First-principles data

Formula, Space group, Case, Method, Remark, Result
Ta4WC2N3, P3m1, "neutral W vacancy, 40-atom cell, from the pure elements", r2SCAN+SOC, -, formation energy 5.1 eV
(0 0 1)-oriented pyrite-type GeN2 surface, -, film thickness 11.7 Å, rev-vdW-DF2, -, surface energy 2.0 J/m2
CaN4SrTi2, "P4mm, No. 99", "neutral Sr self-interstitial, supercell of 32 atoms", HSE06, doubtful, net spin moment of the cell 0.500 μB; largest spin moment on one atom 0.113 μB
HfPdAu2, Pmmn, "(001) surface, 20.0 Å film", r2SCAN+rVV10, -, surface energy 1.8 J/m2